Task: estimate the r2SCAN result for Pu2MnN2Te2 (space group No. 12).
Answer: mean Bader effective charge QB of Mn 1.22 e, mean Bader effective charge QB of Pu 1.84 e, mean Bader effective charge QB of N -1.51 e and mean Bader effective charge QB of Te -0.94 e

Task: estimate the r2SCAN+U+rVV10 result for N2H8MoCl6 (space group No. 12).
Answer: mean Bader effective charge QB of N -1.14 e, mean Bader effective charge QB of H 0.49 e, mean Bader effective charge QB of Mo 2.01 e and mean Bader effective charge QB of Cl -0.62 e

Q: What does r2SCAN+rVV10 give for AuYTe2 (space group No. 8)?
A: The mean Bader effective charge QB of Y is 1.83 e, the mean Bader effective charge QB of Au is -0.58 e and the mean Bader effective charge QB of Te is -0.62 e.

Task: estimate the r2SCAN result for MoPdPt (space group Pnma).
Answer: mean Bader effective charge QB of Mo 0.99 e, mean Bader effective charge QB of Pd -0.30 e and mean Bader effective charge QB of Pt -0.69 e

Task: estimate the r2SCAN+U result for Cs2CuSe2O8 (space group No. 2).
Answer: mean Bader effective charge QB of Cs 0.92 e, mean Bader effective charge QB of Cu 1.26 e, mean Bader effective charge QB of Se 2.94 e and mean Bader effective charge QB of O -1.12 e

Task: estimate the r2SCAN result for Ca3Ge5 (space group P-62m).
Answer: mean Bader effective charge QB of Ca 1.39 e and mean Bader effective charge QB of Ge -0.83 e

Q: What does r2SCAN+rVV10 give for AgRb4I5 (space group No. 79)?
A: The mean Bader effective charge QB of Rb is 0.82 e, the mean Bader effective charge QB of Ag is 0.42 e and the mean Bader effective charge QB of I is -0.74 e.

Task: estimate the r2SCAN+rVV10 result for GaIn2BiSe6 (space group No. 15).
Answer: mean Bader effective charge QB of Bi 1.18 e, mean Bader effective charge QB of In 1.17 e, mean Bader effective charge QB of Ga 1.05 e and mean Bader effective charge QB of Se -0.76 e

Q: What does r2SCAN+rVV10 give for Pt5PdTe12 (space group No. 12)?
A: The mean Bader effective charge QB of Pd is -0.15 e, the mean Bader effective charge QB of Pt is -0.44 e and the mean Bader effective charge QB of Te is 0.19 e.

Task: estimate the r2SCAN result for Rb2K3TlF6 (space group C2/m).
Answer: mean Bader effective charge QB of Rb 0.88 e, mean Bader effective charge QB of K 0.88 e, mean Bader effective charge QB of Tl 0.81 e and mean Bader effective charge QB of F -0.87 e

Task: estimate the r2SCAN+rVV10 result for Bi3Sn3La2 (space group No. 47).
Answer: mean Bader effective charge QB of La 1.41 e, mean Bader effective charge QB of Sn -0.37 e and mean Bader effective charge QB of Bi -0.56 e

Q: What does r2SCAN give for ScCo4Sn (space group F-43m)?
A: The mean Bader effective charge QB of Sc is 1.52 e, the mean Bader effective charge QB of Co is -0.35 e and the mean Bader effective charge QB of Sn is -0.13 e.

Task: estimate the r2SCAN+rVV10 result for C15H16Cl4S2Sn (space group No. 15).
Answer: mean Bader effective charge QB of Sn 1.97 e, mean Bader effective charge QB of C -0.05 e, mean Bader effective charge QB of H 0.07 e, mean Bader effective charge QB of S 0.01 e and mean Bader effective charge QB of Cl -0.61 e

Q: What does r2SCAN+rVV10 give for Cs8CmO6 (space group No. 2)?
A: The mean Bader effective charge QB of Cs is 0.73 e, the Bader partial charge averaged over Cm sites is 2.20 e and the mean Bader effective charge QB of O is -1.34 e.

Task: estimate the r2SCAN+U result for PuCe3O8 (space group No. 166).
Answer: mean Bader effective charge QB of Ce 2.42 e, mean Bader effective charge QB of Pu 2.52 e and mean Bader effective charge QB of O -1.22 e

Q: What does r2SCAN give for Ga3AuHf4 (space group No. 25)?
A: The mean Bader effective charge QB of Hf is 1.48 e, the mean Bader effective charge QB of Au is -2.03 e and the mean Bader effective charge QB of Ga is -1.30 e.